Simulation summary

MgPt₂Ge [P6₃/mmc] was studied in r²SCAN, where its atomic volume equals 16.6 Å^3/atom.